GGA-PBEsol run on BaSrF4 (R-3m) finished: formation energy = -3.93 eV per atom
r2SCAN meta-GGA run on InGaS₂ (I222) finished: formation energy = -0.55 eV per atom
r2SCAN meta-GGA run on Hf₂Zr₂C₃N (R3m) (remark: doubtful: it includes the strain energy of another functional's geometry) finished: formation energy = -1.39 eV per atom
GGA-PBEsol run on ScPb2TaS6 (Fm-3m) finished: formation energy = -0.81 eV per atom
SevenNet-l3i5 (machine-learned potential) run on SrC₂N₂Se₂ (C2/c) finished: formation energy = -0.39 eV per atom
DFT-LDA run on YAg₃Si₂ (P6/mmm) (remark: doubtful: it includes the strain energy of another functional's geometry) finished: formation energy = -0.13 eV per atom
PET-OMat-S (machine-learned potential) run on TiTa₃C₄ (P3m1) finished: formation energy = -0.15 eV per atom
DFT-LDA run on Fe₄CoMn₂Ni (R3m) finished: formation energy = 0.12 eV per atom
PET-MAD-S 1.6 (machine-learned potential) run on InAlSbAs (Pmm2) finished: formation energy = -0.33 eV per atom
PET-OMat-S+D3(BJ) (machine-learned potential) run on Sc₆SSe₄Te₄, isolated sheet finished: formation energy = -1.41 eV per atom
DFT-LDA run on InAgO (Cmme) (remark: doubtful: it relaxed to a cell whose proportions differ from the given one's by over 8%) finished: formation energy = -0.47 eV per atom
PET-OMAD-S (machine-learned potential) run on IrPb (P6/mmm) finished: formation energy = 0.35 eV per atom